{"formula": "CsAg2ZrF8", "sg": "#2", "xc": "DFT (r2SCAN)", "remark": "the magnetic order is undecided", "magnetic moment per atom [μ_B/atom]": 0.1}
{"formula": "NbTeBr3", "sg": "#13", "case": "start: r²SCAN", "xc": "G0W0@r2SCAN", "minimum direct gap from r²SCAN-based G₀W₀ [eV]": 1.75, "offset of the smallest direct gap above the band gap in G0W0 starting from r2SCAN [eV]": 0.05}